Computed values

| compound | symmetry | method | bulk modulus B_0 [GPa] |
|---|---|---|---|
| Ca₂CuSi₃ | P6/mmm, hexagonal | r²SCAN | 73 |